Simulation summary

PBEsol on r2SCAN+rVV10 geometries predicts that an unsupported (010) nanosheet comprising 6 cationic layers of orthorhombic Pca21-HfO2 (clean slab at +1.5% equibiaxial strain, polar axis along [001]) (remark: not checked against measurements) has an E_bulk(parent crystal, same strain) − E_bulk(monoclinic P21/c, unstrained) of 78.4 meV per cation.